Computed values

Calculations on the (101) surface of YPtGa (space group Pnma) (ending in YPt over Y) with r2SCAN yield a Δz of surface Y (positive away from the slab center) of -0.15 Å and a Δz of surface Pt (positive away from the slab center) of -0.40 Å.
With r²SCAN+rVV10, we obtain for the (100) ordered InSb0.25As0.75 surface (space group P-43m, cubic) (half a layer of As termination above 2 In) an isotropic surface stress f (tensile positive) of 0.9 N/m.
With HSE06, we obtain for the (Ge_Ga–F_N) defect complex in GaN a metastable (3+/2+) charge transition level above the VBM of 1.51 eV, a metastable (3+/2+) charge transition level below the CBM of 1.68 eV, a metastable (2+/+) charge transition level above the VBM of 1.40 eV and a metastable (2+/+) charge transition level below the CBM of 1.80 eV.
With HSE06, we obtain for the (C_Si–Al_Si) defect complex in 4H-SiC a (0/−) charge transition level above the VBM of 0.39 eV and a (0/−) charge transition level below the CBM of 2.75 eV.
With r2SCAN, we obtain for the (Li_Be–B_Be) defect complex in bromellite (BeO) a metastable (0/−) charge transition level above the VBM of 7.70 eV, a metastable (−/2−) charge transition level above the VBM of 6.62 eV and a metastable (2−/3−) charge transition level above the VBM of 8.56 eV.
Calculations on the (100) Pt3In7 surface (space group Im-3m, cubic) (2 In (out of PtIn4) termination above 2 In) with r2SCAN yield a WF of 4.23 eV.
With HSE06, we obtain for Al_Mg in Mg2C (space group Fm-3m, cubic) a (+/0) charge transition level above the VBM of 1.38 eV and a (+/0) charge transition level below the CBM of 0.02 eV.
Calculations on the (100) ZnSe surface (half a layer of Zn termination above Se) with r2SCAN yield a calculated Eg,surf of 1.86 eV.
With r²SCAN with HSE06 band edges, we obtain for V_Ta in double perovskite Ba2YTaO6 (space group Fm-3m, cubic) (in the growth that favours it most) (remark: The perfect crystal gains by a distortion that a defect or a carrier set off in another calculation, so it is probably unstable at 0 K, and these numbers are for the undistorted form) a formation energy E_f of the defect with charge +3 for a Fermi level at the top of the valence band of 2.38 eV, a formation energy E_f of the defect with charge +2 for a Fermi level at the top of the valence band of 3.63 eV, a formation energy E_f of the defect with charge +1 for a Fermi level at the top of the valence band of 5.24 eV, a formation energy E_f of the defect with charge 0 for a Fermi level at the top of the valence band of 6.75 eV, a formation energy E_f of the defect with charge -1 for a Fermi level at the top of the valence band of 8.16 eV and a formation energy E_f of the defect with charge -2 for a Fermi level at the top of the valence band of 10.43 eV.
Calculations on the (01-12) surface of TiVO3 (space group R-3) (ending in O over O and TiV, from the bulk band edges) with HSE06 yield an ionization potential of 4.20 eV.
With r2SCAN, we obtain for the (001) surface of CuGa3P2Se2 (space group P-4m2) (ending in half a plane of Cu over Se) a surface energy of 0.37 J m-2.
Calculations on the (101) surface of BaLa2MnS5 (space group I4/mcm) (ending in S over BaMn, from the bulk band edges) with r2SCAN yield an E_vac − E_CBM of 2.80 eV.
With r2SCAN, we obtain for the (101) FeSeS surface (space group Pmn2_1, orthorhombic) (S termination above Fe, from the bulk band edges) an E_vac − E_CBM of 4.09 eV.
With r2SCAN, we obtain for the (100) YbPdGa surface (space group Pnma, orthorhombic) (Yb termination above Yb) a WF of 2.65 eV.
With r²SCAN+rVV10, we obtain for the (201) alpha-La2S3 surface (La (out of LaS) termination above half a layer of S, S (out of LaS), S, La (out of LaS), S, half a layer of S, S (out of LaS) and 4 La) an isotropic surface stress f (tensile positive) of 0.5 N/m.
Calculations on the (001) Zr2Ni2GaBi surface (space group I-42d, tetragonal) (Zr termination above GaBi, from the bulk band edges) with r2SCAN yield an E_vac − E_CBM of 3.65 eV.
Calculations on the (11-20) surface of wurtzite CdS (space group P63mc) (ending in CdS over CdS) with r²SCAN+rVV10 yield a calculated Eg,surf of 1.61 eV.
Calculations on Sb on S's site in CdAlSbS (space group R3m) with r²SCAN+rVV10 with HSE06 band edges (remark: further charges may be stable) yield an unpaired electron number in the q = 0 state of 1 and an unpaired electron number in the q = -1 state of 0.00.
Calculations on N on S's site in GeSeS (space group P21/c) with r²SCAN+rVV10 with HSE06 band edges yield a (+/0) charge transition level above the VBM of 0.40 eV, a (+/0) charge transition level below the CBM of 2.21 eV, a (0/−) charge transition level above the VBM of 0.90 eV and a (0/−) charge transition level below the CBM of 1.71 eV.
With r²SCAN+rVV10, we obtain for LiBiP2S6 (space group P-1, triclinic) a calculated lowest direct bandgap of 2.01 eV and a calculated SOC-corrected band gap of 1.51 eV.
With r²SCAN+rVV10 with HSE06 band edges, we obtain for P_In in InAs (in the growth that favours it most) (remark: further charges may be stable) a formation energy E_f of the defect with charge +2 for a Fermi level at the top of the valence band of 0.84 eV and a formation energy E_f of the defect with charge +1 for a Fermi level at the top of the valence band of 1.21 eV.
With HSE06, we obtain for the (100) SrGa2O4 surface (space group P2_1/c, monoclinic) (O termination above O and Ga, from the bulk band edges) an E_vac − E_CBM of 2.94 eV.
Calculations on the (100) Ba2CaReO6 surface (space group P-1, triclinic) (Ca termination above BaO2) with r2SCAN yield a WF of 2.42 eV.
Calculations on Al on Mg's site next to B on Mg's site in MgO (space group Fm-3m) with HSE06 (remark: Al_Mg–B_Mg(-3) can rearrange into a lower defect; Al_Mg–B_Mg(-3) has rearranged away from the named sites; the host may rearrange around Al_Mg–B_Mg(-3); some electrons of Al_Mg–B_Mg(-3) may be the host's own; Al_Mg–B_Mg can rearrange into a lower defect) yield a net spin magnetic moment ms at defect charge -3 of 1 Bohr magnetons.